According to HSE06, HgZn3TeS3 in Cm, #8 has an energy relative to the composition-weighted average of HgZn3S4 and HgZn3Te4 in their Cm forms of 33.09 meV/atom.